Fm-3m Au(110) on P42/mnm Bi2MgO6(110)
functional: r2SCAN+rVV10
remark: this method failed a lab check: work of separation
separation work: 1.56 J m⁻²

cubic SrF2 (110)/cubic Cu2O (110) junction
functional: r2SCAN+rVV10
separation work: 0.926 J m⁻²
minimum distance across the interface d_min: 1.86 Å
interfacial dipole shift: -1.89 eV

tetragonal TeO2 (110)/tetragonal CaGeN2 (110) junction
functional: r2SCAN+rVV10
separation work: 1.97 J m⁻²
minimum distance across the interface d_min: 1.89 Å
interfacial dipole shift: -0.0606 eV

Pm-3m CoAl(111) on Fm-3m Cu(111), fit 3
functional: r2SCAN+rVV10
separation work: 3.58 J m⁻²
minimum distance across the interface d_min: 2.29 Å
work function of CoAl minus that of Cu: -0.456 eV

tetragonal AlInAs2 (100) [zincblende (110)]/orthorhombic LaLuO3 (100) junction, lattice match 3
functional: r2SCAN+rVV10
separation work: 1.97 J m⁻²
minimum distance across the interface d_min: 1.77 Å
interfacial dipole shift: 1.66 eV

cubic GaP (110)/trigonal Rb2PtC2 (10-10) junction
functional: r2SCAN+rVV10
separation work: 0.316 J m⁻²
minimum distance across the interface d_min: 3.40 Å
interfacial dipole shift: 2.20 eV

cubic YPd3 (100)/tetragonal TiSb2 (110) junction, lattice match 2
functional: r2SCAN+rVV10
separation work: 3.14 J m⁻²
minimum distance across the interface d_min: 2.51 Å
work function of YPd3 minus that of TiSb2: 0.115 eV

hexagonal Pt2Ge (10-10)/tetragonal Pd4S (100) junction
functional: r2SCAN+rVV10
separation work: 3.23 J m⁻²
minimum distance across the interface d_min: 2.39 Å
work function of Pt2Ge minus that of Pd4S: 0.227 eV